Simulation summary

Calculations on tetragonal ScZr2Ti2 in P4/mbm with r2SCAN yield a modulus of the zirconium nuclear quadrupole coupling e²Qq/h of 19.2 MHz, a highest NQR transition frequency for Zr of 5.63 MHz, an EFG V_zz (Ti) of 0.90 ×10²¹ V/m², an EFG asymmetry parameter η at the Ti site of 0.48, a modulus of the titanium nuclear quadrupole coupling e²Qq/h of 5.40 MHz and a highest NQR transition frequency for Ti of 1.13 MHz. Calculations on monoclinic SrCa2ZnF8 in P2/m with r2SCAN yield a conduction-band effective mass of 0.63 m₀.